DFT results

Task: estimate the r²SCAN result for AsHf2Sc (space group Cmcm, No. 63).
Answer: DOS near EF (about ±0.2 eV) 0.855 states/eV per atom, G_Hill 57.14 GPa, E_VRH 146.3 GPa, Poisson's ratio from the Hill-averaged bulk and shear moduli 0.280, longitudinal wave velocity of the polycrystalline aggregate 4.399 km/s and shear sound speed (polycrystalline) 2.432 km/s

Task: estimate the r²SCAN+rVV10 result for Al5CoNiRu3 (space group P4mm, No. 99) (at p = 4 GPa).
Answer: DOS near EF (about ±0.2 eV) 0.498 states/eV per atom

Task: estimate the LAK result for AlMgPt2 (space group P4/mmm, No. 123).
Answer: DOS near EF (about ±0.2 eV) 0.264 states/eV per atom and average vF 7.831 10⁵ m/s

Task: estimate the LDA result for HfTe2 (space group P63mc) (-0.8% biaxial strain in the (0001) plane).
Answer: DOS near EF (about ±0.2 eV) 0.289 states/eV per atom

Q: What does GGA-PBEsol give for LuMn2Sn2 (space group I4/mmm, No. 139) (remark: not the ground state)?
A: The DOS near EF (about ±0.2 eV) is 0.651 states/eV per atom, the near-EF spin polarization is -21.40 %, the maximum spin magnetic moment on a single atom is 2.446 Bohr magnetons, the magnetocrystalline anisotropy energy (positive for an easy axis) is 0.397 meV atom⁻¹, the MCA energy density (+ easy axis, − easy plane) is 3.297 MJ/m³ and the μ_orb of the most magnetic element is 0.012 Bohr magnetons.

Task: estimate the r²SCAN result for Co3Mo2Ni3 (space group P-6m2, No. 187) (constrained to the Mo2Ru3Ni3 lattice).
Answer: DOS near EF (about ±0.2 eV) 1.110 states/eV per atom

Q: What does GGA-PBEsol give for CGeSn (space group I-4m2, No. 119)?
A: The DOS near EF (about ±0.2 eV) is 0.317 states/eV per atom.

Q: What does LDA give for As2In3Sb (space group Immm, No. 71) (ε_biax = +3% in the (001) plane, all other strains zero)?
A: The DOS near EF (about ±0.2 eV) is 0.584 states/eV per atom, the total energy per atom referenced to zero strain is 18.66 meV atom⁻¹ and the mean in-plane normal stress in the tension-positive convention is 3.889 GPa.

Q: What does r²SCAN give for TiSi2-type Ge2Ti ((010) plane strained biaxially by -0.5%)?
A: The DOS near EF (about ±0.2 eV) is 0.330 states/eV per atom, the total energy per atom referenced to zero strain is 0.868 meV atom⁻¹ and the mean in-plane normal stress in the tension-positive convention is -1.854 GPa.

Task: estimate the r²SCAN result for CoPbRh2 (space group I4/mmm, No. 139) (remark: doubtful: it relaxed to a cell whose proportions differ from the given one's by over 8%).
Answer: DOS near EF (about ±0.2 eV) 0.362 states/eV per atom, average vF 5.993 10⁵ m/s, near-EF spin polarization -9.80 % and maximum spin magnetic moment on a single atom 2.114 Bohr magnetons

Q: What does HSEsol give for GaSbSc2 (space group Cmcm, No. 63)?
A: The DOS near EF (about ±0.2 eV) is 0.325 states/eV per atom.

Task: estimate the r²SCAN result for Zr2FeSi2 (space group C2/m) (-1% uniaxial strain along [001]).
Answer: DOS near EF (about ±0.2 eV) 0.470 states/eV per atom, total energy per atom referenced to zero strain 1.218 meV atom⁻¹ and stress along the uniaxial loading direction (positive for tension) -2.562 GPa

Task: estimate the SCAN+rVV10 result for Co3PdPt (space group Imm2, No. 44) (constrained to the FeCo3Pd lattice).
Answer: DOS near EF (about ±0.2 eV) 0.777 states/eV per atom, near-EF spin polarization -64.82 % and maximum spin magnetic moment on a single atom 2.022 Bohr magnetons

Task: estimate the GGA-PBEsol result for AuO2Pt (space group P2/m, No. 10) ([001] axis strained by -3%, remaining dimensions unchanged).
Answer: DOS near EF (about ±0.2 eV) 0.392 states/eV per atom, total energy per atom referenced to zero strain 7.843 meV atom⁻¹ and stress along the uniaxial loading direction (positive for tension) -5.611 GPa

Task: estimate the r²SCAN result for CoTa4 (space group I4/m, No. 87).
Answer: DOS near EF (about ±0.2 eV) 0.698 states/eV per atom, near-EF spin polarization 16.52 % and maximum spin magnetic moment on a single atom 1.536 Bohr magnetons

Q: What does r²SCAN give for Cu2O3Sr (space group Cmmm, No. 65)?
A: The DOS near EF (about ±0.2 eV) is 0.305 states/eV per atom.